Compound	Symmetry	Case	measured	Functional	Result
tetragonal CuIn5Se8	P-42m	-	-	r2SCAN meta-GGA	crystal density 5.34 g cm⁻³; energy above the convex hull of competing phases -2 meV/atom; energy of cohesion 3.23 eV per atom
tetragonal CuSb2Sm	P4/nmm	-	-	r2SCAN meta-GGA	crystal density 8.06 g cm⁻³; energy above the convex hull of competing phases -8 meV/atom; DOS at the Fermi level 0.29 per eV per atom
HgTe	F-43m	no spin	HgTe (zincblende, F-43m): density 8.076 g/cm³ (300 K)	r2SCANh	crystal density 7.75 g cm⁻³
tetragonal Sc2SeSi	I41/amd	-	-	r2SCAN meta-GGA	crystal density 3.98 g cm⁻³; energy above the convex hull of competing phases 52 meV/atom; energy of cohesion 5.14 eV per atom; DOS at the Fermi level 0.15 per eV per atom
cubic cadmium selenide	F-43m	-	density 5.674 g/cm³ (sphalerite); CdSe (P63mc): cohesive energy 2.359 eV per atom (atomization energy per formula unit)	r2SCAN+rVV10	crystal density 5.59 g cm⁻³; energy above the convex hull of competing phases -379 meV/atom; energy of cohesion 2.73 eV per atom
monoclinic Br6ClNb3S	Cm	-	-	r2SCAN+rVV10	crystal density 5.02 g cm⁻³; energy above the convex hull of competing phases 0 meV/atom; energy of cohesion 4.32 eV per atom
rhombohedral Hf4N3	R3m	-	-	DFT (PBEsol)	crystal density 13.80 g cm⁻³; energy above the convex hull of competing phases 43 meV/atom; DOS at the Fermi level 0.57 per eV per atom
tetragonal BGeNaO4	I-4	-	-	r2SCAN meta-GGA	crystal density 3.55 g cm⁻³; energy above the convex hull of competing phases 6 meV/atom; energy of cohesion 5.40 eV per atom
orthorhombic Ga9Ni2Tm3	Immm	-	-	r2SCAN meta-GGA	crystal density 8.80 g cm⁻³; energy above the convex hull of competing phases 5 meV/atom; DOS at the Fermi level 0.30 per eV per atom
NaInNb(PO4)3	R3c	-	-	r2SCAN meta-GGA	crystal density 3.47 g cm⁻³; energy above the convex hull of competing phases 22 meV/atom; energy of cohesion 5.47 eV per atom
trigonal In2Mg2Se5	P-3m1	-	-	r2SCAN+rVV10	crystal density 4.86 g cm⁻³; energy above the convex hull of competing phases 11 meV/atom; energy of cohesion 3.52 eV per atom
Sr2Mn2CuAs2O2	I-4m2	-	-	r2SCAN meta-GGA	crystal density 5.75 g cm⁻³; energy above the convex hull of competing phases -27 meV/atom; energy of cohesion 4.42 eV per atom; DOS at the Fermi level 0.14 per eV per atom
orthorhombic CuHfMnS4	Imma	-	-	r2SCAN meta-GGA	crystal density 5.29 g cm⁻³; energy above the convex hull of competing phases 2 meV/atom; energy of cohesion 4.79 eV per atom; DOS at the Fermi level 0.08 per eV per atom
rhombohedral B2Ba3Pt7	R-3m	-	-	r2SCAN meta-GGA	crystal density 13.44 g cm⁻³; energy above the convex hull of competing phases -7 meV/atom; energy of cohesion 5.61 eV per atom; DOS at the Fermi level 0.21 per eV per atom
tetragonal LiO2Ti	I41/amd	-	LiO2Ti (Fm-3m): density 3.8 g/cm³ (powder, cubic, disordered Li and Ti)	r2SCAN meta-GGA	crystal density 4.18 g cm⁻³; energy above the convex hull of competing phases -18 meV/atom; energy of cohesion 5.86 eV per atom; DOS at the Fermi level 0.26 per eV per atom
monoclinic Al2Se5	C2/m	-	-	rev-vdW-DF2	crystal density 4.29 g cm⁻³; energy above the convex hull of competing phases 23 meV/atom